{"formula": "Lu2YK3Te6", "sg": "C2/m", "xc": "WC", "remark": "doubtful: it includes the strain energy of another functional's geometry", "formation energy [eV per atom]": -1.34}
{"formula": "PbBaI", "sg": "R-3m", "xc": "rev-vdW-DF2", "formation energy [eV per atom]": -1.29}
{"formula": "Al2PTaO8", "sg": "Cmmm", "xc": "r2SCAN meta-GGA", "formation energy [eV per atom]": -2.79}
{"formula": "La5Te", "sg": "P4/mmm", "xc": "GGA-PBEsol", "formation energy [eV per atom]": -0.42}
{"formula": "Zn3MgS2Te2", "sg": "R3m", "xc": "r2SCAN meta-GGA", "formation energy [eV per atom]": -0.89}
{"formula": "PbZrO4", "sg": "I41md", "xc": "GGA-PBEsol", "formation energy [eV per atom]": -2.12}
{"formula": "TlKSi", "sg": "P-6m2", "xc": "r2SCAN meta-GGA", "formation energy [eV per atom]": 0.05}
{"formula": "AlGa3NSb3", "sg": "Pmm2", "xc": "r2SCAN+SOC", "formation energy [eV per atom]": 0.03}